At the PBEsol on r2SCAN geometries level, dissolved Ag in RuTi (Pm-3m) (rich limits set by the pure elements or spontaneous vacancies, ignoring other compounds) (remark: the same calculation in r2SCAN missed its lab check; this route is in doubt) shows an activation energy for Ru-vacancy-mediated diffusion at equilibrium under Ru-rich conditions, referenced to the most stable site of 7.86 eV and an equilibrium activation energy Q for diffusion via Ru vacancies in the Ti-rich limit, measured from its lowest-energy site of 5.02 eV.